Calculated properties

| formula | space group | system | method | remark | result |
|---|---|---|---|---|---|
| Mn₃Fe₄ | I4/mmm | (001) face, slab thickness = 9.8 Å | r²SCAN | - | surface energy per unit area 0.9 J/m^2 |
| LiTlSe₂ | I4̄2d | (110) face, slab thickness = 10.5 Å | WC | - | CBM depth below vacuum 4.7 eV |
| MgZr3Co2 | P4/mmm | (101) surface, 11.8 Å film | GGA-PBEsol | - | mean nearest-neighbour distance 2.649 Å; slab thickness between the outermost nuclei 10.23 Å; shortest interatomic distance d_min 2.462 Å |
| Sr₂CuB₂O₆ | P2₁/c | neutral Cu_Sr, 44-atom simulation cell | HSE | doubtful | computed largest eigenvalue gap in the neighborhood of the Fermi level 2.151 eV |